| formula | symmetry | case | theory | remark | result |
|---|---|---|---|---|---|
| H-covered Si(001)-2×1 with rebonded SB steps | - | reaction Cl(g) + H* → HCl(g) (abstraction by a radical) at a surface Si atom that is rebonded to a step, 4.73 nm² cell | r2SCAN+rVV10 | not checked against measurements; an electron probably moves on adsorption; the surface has already gained unpaired spins | adsorption energy before reaction (negative if bound) -1.89 eV |
| clean (0001) surface of ruthenium | - | reaction toluidine → C7H8N* + H* (by N-H scission; toluidine = p-toluidine), A = 1.01 nm² per cell | rev-vdW-DF2//r2SCAN+rVV10 | not checked against measurements | reaction energy (from the separated reactants to the adsorbed products, with the surface annealed) -3.12 eV |
| H2PO4⁻-promoted hydrolytic scission of the Si–N bond of the Si3N4 model cluster Si(NHSiH3)2(OH)-NHSiH3 in water | - | explicit solvation by 3 further H2O, 1 mol dm⁻³ etchant, by an associative mechanism | LC-ωPBE-D3(BJ)/SMD//B3LYP-D4 | this method missed its lab check; ωB97M-V's Si-N barriers are far below those from measured etch rates | Gibbs energy barrier at 25 °C (largest rise from the reactants or any minimum reached first) 74.9 kJ/mol; log10 of the Eyring rate per bond in s⁻¹ (25 °C, 1 mol/L of etchant) -0.3 |
| ceria (CeO2) | Fm-3m | interstitial Cl | DD-RSH-CAM | a lower state may be missing; r2SCAN misplaces the host's 4f levels; this method missed its lab check | transition level above valence band (+3/+1) 1.51 eV; transition level below conduction band (+3/+1) 3.62 eV; transition level above valence band (+1/-1) 2.04 eV; transition level below conduction band (+1/-1) 3.09 eV |
| a-In-Ga-O (cation ratio In:Ga = 1:1) | - | O atom (bonded to 3 In and 1 Ga; 2.64 Å from the defect) at interstitial H (charge -1; as a hydroxyl; nearest metals Ga at 2.3 Å, In at 2.5 Å, In at 2.7 Å, In at 2.7 Å and In at 2.9 Å) | r2SCAN | not checked against measurements; a learned potential made the glass; metals trap two of the electrons, and in HSE06 such forms are almost never as stable as charge +1; without the cell's charged background, about 0.2 eV higher per unit of positive charge; with the core hole its sign may differ | initial-state O 1s binding-energy shift (relative to its element's mean in the defect-free film) 0.04 eV; initial-state O 1s binding-energy shift (relative to the same atom without the defect) -0.01 eV |
| gaseous PMe3 | - | name: trimethylphosphine | ωB97M-V//ωB97X-D3(BJ) | - | vertical ionization energy 8.52 eV |
| adsorbed ZnCl2 on Co(0001) | - | - | rev-vdW-DF2 | this method missed its lab check; some starts fell apart, so it may be short-lived | adsorption energy (negative if bound) -1.55 eV; formation energy (against Zn(s), HCl(g) and H2(g)) -2.34 eV |
| MoS2 in the monolayer limit | - | one impact of a neutral 5 eV Cl atom, incident along the normal, aimed at a point 0.1 Å from the highest Mo atom, on a line that passes 1.77 Å from S at the top and 1.80 Å from S at the top, slab at 0 K, depths below the host's highest atom, negative above it | r2SCAN molecular dynamics | one trajectory, not a mean | kinetic energy of the projectile (at 1.3 fs) 5.29 eV; kinetic energy of the projectile (at 13 fs) 5.35 eV; kinetic energy of the projectile (at 24.8 fs) 4.81 eV; kinetic energy of the projectile (at 40.9 fs) 1.85 eV; kinetic energy of the projectile (at 47.2 fs) 0.74 eV; kinetic energy of the projectile (at 75.6 fs) 1.12 eV |
| missing O atom near the interface of amorphous Al2O3 with amorphous In3GaZn2O8 | - | 0.6 Å from interface 2 in a-In3GaZn2O8, coordinated by 1 Al, 1 Ga and 1 In, EF at the a-In3GaZn2O8 VBM, chemical potential referenced to O2 molecules | HISS | one site in one model; not converged with the cell's size; a lower structure may be missing; not checked against measurements | formation energy (charge +2) -1.23 eV |
| hexagonal Lu5 Pt3 | P63/mcm | r2SCAN-relaxed structure | HSE06 + Boltzmann transport with a constant mean free path | the same calculation in r2SCAN missed its lab check; a component's sign depends on the scattering that is assumed | ordinary weak-field Hall coefficient at 295 K (negative if electron-like) (field along a) 0.765 ×10⁻¹⁰ m³/C; ordinary weak-field Hall coefficient at 295 K (negative if electron-like) (field along c) 0.108 ×10⁻¹⁰ m³/C; ordinary weak-field Hall coefficient at 295 K (negative if electron-like) (averaged over directions) 0.546 ×10⁻¹⁰ m³/C |
| reaction SiN(C(CH3)(NCH(CH3)2))(CH(CH3)2)* → iPr-amd* + Si* on Ni/Si-terminated NiSi(111) | - | iPr-amd: N,N'-diisopropylacetamidinate | optB88-vdW//rev-vdW-DF2 | the same calculation in rev-vdW-DF2 missed its lab check; the barrier may be too low, as DFT didn't follow the whole path | activation barrier from the adsorbed reactant 0.84 eV |
| β-Si3N4 | - | nitrogen vacancy defect, charge -2, spin 1/2, on the N site with 3 Si at a mean 1.74 Å, about Cs symmetry, nucleus: Si with 3 N at 1.83 to 1.91 Å and 2 Si at 2.47 Å, with the most spin | HSE06 | the isotropic part lacks core polarization | principal ²⁹Si hyperfine value (smallest in size) -517 MHz; principal ²⁹Si hyperfine value (middle in size) -532 MHz; principal ²⁹Si hyperfine value (largest in size) -575 MHz |
| SiH3 + H⁻ channel of DEA to gaseous SiH4 | - | - | PBE0-D3(BJ)//ωB97X-D3(BJ) | not checked against measurements | thermochemical threshold energy at 0 K 3.12 eV |
| Ge(100)(2×1) with two H atoms per dimer (one on each Ge) | - | etch step (*Ge)GeF3 + HF(g) + H2O(g) → *GeH + GeF4(g) + H2O(g) (HF breaking the last Ge-Ge back bond, with H2O as the proton's relay; once the site has reacted with 2 HF), simulation cell of 1.28 nm² | r2SCAN+rVV10 | this method missed its lab check on barriers; may include the relief of strain in an etched pit | reverse barrier (from the adsorbed products) 1.05 eV |
| a-Ga-Zn-O (cation ratio Ga:Zn = 2:1) | - | Ga atom (neighbours O at 1.83, 1.83, 1.87 and 1.87 Å; nearest metal Ga at 2.94 Å; 2.49 Å from the defect) at an O vacancy holding two H (charge +1; as two H on metals; the missing O was bonded to 2 Ga and 2 Zn; nearest metals Ga at 2.2 Å, Zn at 2.4 Å, Ga at 2.4 Å, Zn at 2.6 Å and Ga at 3.6 Å) | HSE06 on r2SCAN geometries | a learned potential made the glass; this form is never the stable one in HSE06 | net s spin on the atom (in its PAW sphere) -0.002 electrons; net p spin on the atom (in its PAW sphere) -0.003 electrons; net d spin on the atom (in its PAW sphere) 0.000 electrons |
| HCOO* → HCO* + O* on W(110) | - | - | RPBE//rev-vdW-DF2 | the saddle has no imaginary mode on a rigid slab; the saddle is mainly another motion than the bond's breaking | activation barrier from the adsorbed reactant 0.12 eV |
| aqueous Si–O scission in a Si(OH)3-OSi(OH)3 cluster used to model SiO2 (H2O as the attacking species, F⁻ as the assisting anion) | - | explicit solvation by 3 further H2O, 1 mol dm⁻³ etchant, by an associative mechanism | ωB97M-V/C-PCM//B3LYP-D4 | this method missed its lab check; the change with temperature is unreliable | log10 of the Eyring rate per bond in s⁻¹ (80 °C, 1 mol/L of etchant) 2.8 |
| the aqueous cleavage of the Nb-N bond of NbO(OH)2-NHNbO(OH)2 (a cluster model of the oxidised surface of a nitride of Nb) by HCl | - | 3 further explicit waters, etchant at 1 mol/L, its parts already together, a path on which the metal first binds the new group | ωB97M-V/C-PCM//B3LYP-D4 | this method missed its lab check; no saddle was found, so a constrained structure stands in for it; includes the metal's uptake of water; the metal may hold too few waters; forms with a further bridge, which can be much lower, were left out | Gibbs energy of the second transition state relative to the separated reactants (Nb-N breaks, 25 °C) -78.4 kJ/mol |
| wurtzite GaN | - | fluorine–boron defect pair (F(i)–B(Ga)), lowest-energy structure taken separately for each charge | DD-r2SCAN | not checked against measurements | relaxation volume (charge -1, Fermi level at the valence band top) 2.3 Å³; relaxation volume (charge -1, Fermi level at the conduction band bottom) -3.7 Å³; slope of the formation energy with tensile biaxial strain in the (001) plane (charge -1, Fermi level at the valence band top) 270 meV/%; slope of the formation energy with tensile strain under uniaxial stress along [100] (charge -1, Fermi level at the valence band top) 91 meV/% |
| cubic Al1 Ru1 | Pm-3m | under (112)[-1-11] shear, all other stress components relaxed | RPBE | past the first instability in r2SCAN | true shear stress (at 22.5% shear strain) 14.8 GPa; true shear stress (at 24.5% shear strain) 14.4 GPa; true shear stress (at 28% shear strain) 12.5 GPa |
| a-InGaZnO (In:Ga:Zn = 2:1:2) | - | O atom (bonded to 1 In and 3 Zn at 1.92 to 2.05 Å), defect-free, melt-quenched sample 1 | r2SCAN | such values missed their lab check; a learned potential made the glass | quadrupole coupling C_Q of ¹⁷O 1.57 MHz; field-gradient asymmetry η 0.89 |
| the gas-phase dissociation YO(OH) → Y(OH) + O | - | - | ωB97M-V//ωB97X-D3(BJ) | not checked against measurements | bond dissociation energy at 0 K 6.00 eV |
| bare α-Al2O3(0001) | - | Zr atom (bonded to 3 N and C, and to 3 O of the surface) of intact adsorbed ZrCp(NMe2)3, coverage 0.73 per nm² | PBEsol ΔSCF on r2SCAN+rVV10 geometries | not checked against measurements; partly dissociated, with a bond stretched by over 18%; at best metastable, as a reacted form is lower; less sure for a transition metal in a compound | core-level Zr 3d5/2 binding-energy shift (relative to Zr bonded to 3 N and 5 C in gaseous ZrCp(NMe2)3) 1.24 eV |
| gaseous FeCl(CO)4 | - | name: tetracarbonylchloroiron | PBE0-D3(BJ)//ωB97X-D3(BJ) | not checked against measurements | vertical ionization energy 8.44 eV |